Calculated properties

coincidence interface of Ir(111) with N-terminated TiN(111), 16:13 coincidence cell, rotation angle 13.9°, TiN strained by 0.8% and 0.8% by r2SCAN meta-GGA (remark: not checked against measurements; an idealized interface) -> W$_{cl}$ inside Ir (interfacial Ir layer stays attached) 4.74 J/m^2